Compound	System	Method	Remark	Result
gaseous TaCl(NH2)⁻	triplet, anion of: amidochlorotantalum	ωB97X-D3(BJ)	a ground state's spin is unsure	E<sub>ZPE</sub> 0.641 eV; lowest harmonic vibrational frequency 41 cm⁻¹; highest vibrational frequency in the harmonic approximation 3671 cm⁻¹
HNMe2 adsorbed on hydroxylated anatase TiO2(001), with 4.7 terminal OH per nm²	molecular adsorption, coverage 0.78 nm⁻²	r2SCAN+rVV10	the real surface's reconstruction is left out; at best metastable, as a reacted form is lower in r2SCAN+rVV10	shortest N-Ti bond length between adsorbate and surface 2.26 Å; maximum change in C–N bond length upon adsorption 0.023 Å
P42/nmc tetragonal HfO<sub>2</sub> containing 12.5% indium and 12.5% tantalum on the metal sites	0 GPa, Hf<sub>24</sub>In<sub>4</sub>Ta<sub>4</sub>O<sub>64</sub> quasirandom supercell, single configuration	r2SCAN+rVV10	not checked against measurements; the tetragonal cell is distorted, and is tetragonal only on average	K<sub>VRH</sub> 165 GPa; G<sub>H</sub> 51 GPa
NH2NH adsorbed on Ru(0001) precovered with 1.9 acac per nm²	1.59 nm² cell, acac: acetylacetonate	RPBE//rev-vdW-DF2	the same calculation in rev-vdW-DF2 missed its lab check on clean surfaces	formation energy (reference species: NH<sub>3</sub>(g), H<sub>2</sub>(g)) 1.54 eV
an O vacancy holding one H in amorphous In-Ga oxide (In:Ga = 3:1)	Fermi level at the conduction band minimum, against ½O2 and ½H2	HISS	a learned potential made the glass; not checked against measurements; some of its traps are shallow in r2SCAN, and may ionise in a larger cell	site-to-site variation (standard deviation) of ΔH<sub>f</sub> for the defect with charge -1 0.64 eV
gas-phase dissociative ionization e⁻ + Si(NEtMe)(OMe)3 → Si(NEtMe)(OMe)2⁺ + OCH3 + 2 e⁻	-	PBE0-D3(BJ)//ωB97X-D3(BJ)	not checked against measurements	thermodynamic energy threshold E<sub>thr</sub> at 0 K 10.60 eV
a-InGaZnO<sub>4</sub> obtained at a quenching rate of 270 K ps⁻¹	O atom (bonded to 2 In and 2 Zn at 2.05 to 2.13 Å), no defects, quench #5	r2SCAN with semicore states	such values missed their lab check; a learned potential made the glass	¹⁷O QCC (C_Q) 2.65 MHz
net ALD reaction WCl<sub>6</sub>(g) + 5 SiH<sub>4</sub>(g) → WSi<sub>2</sub>(s) + 10 H<sub>2</sub>(g) + 3 SiCl<sub>2</sub>(g)	-	ωB97M-V with measured sublimation enthalpies and rev-vdW-DF2's formation energy of the solid	this method missed its lab check	reaction enthalpy at 298 K -2.21 eV